Computed values

SrIrGe [P213]
functional: r2SCAN meta-GGA
electric field gradient (EFG) V<sub>zz</sub> at strontium nuclei: -0.09 ×10²¹ V/m²
electric field gradient asymmetry η at the strontium nucleus: 0.00
size of the Sr NMR quadrupolar coupling C<sub>Q</sub>: 0.695 MHz
highest NQR transition frequency for Sr: 0.116 MHz
electric field gradient (EFG) V<sub>zz</sub> at germanium nuclei: 13.8 ×10²¹ V/m²
electric field gradient asymmetry η at the germanium nucleus: 0.00

La2CuTiSe5 [Cmc21]
functional: r2SCAN shifted to the HSE06 gap
n<sub>a</sub>(589 nm): 3.60
RI at 589 nm (along b): 3.60
c-axis refractive index at 589 nm: 3.54